| compound | symmetry | method | polycrystalline longitudinal sound velocity [km s⁻¹] | S-wave velocity V$_S$ of the polycrystalline aggregate [km s⁻¹] | Debye temperature (T$_D$) derived from the elastic tensor [K] |
|---|---|---|---|---|---|
| Rh2Ge3Te3 | R-3 | r²SCAN+rVV10, from the elastic constants | 4.97 | 2.91 | 340 |